{"formula": "monoclinic Pt2InGaSi2", "sg": "P21/m, monoclinic", "case": "superlattice with a 2 + 2 repeat", "xc": "DFT (r2SCAN)", "ΔEf [eV per atom]": -0.54}
{"formula": "rhombohedral Hf2Zr2CuZnGa2", "sg": "R-3m, rhombohedral", "case": "superlattice with a 2 + 2 repeat", "xc": "SevenNet-0 (machine-learned potential)", "ΔEf [eV per atom]": -0.37}
{"formula": "tetragonal V4MnCrAl2", "sg": "P-4m2, tetragonal", "case": "superlattice with a 1 + 1 repeat", "xc": "PET-OMat-S (machine-learned potential)", "ΔEf [eV per atom]": -0.16}
{"formula": "orthorhombic TiCoPtAl", "sg": "Pmma, orthorhombic", "xc": "WC", "remark": "doubtful: it includes the strain energy of another functional's geometry", "ΔEf [eV per atom]": -0.67}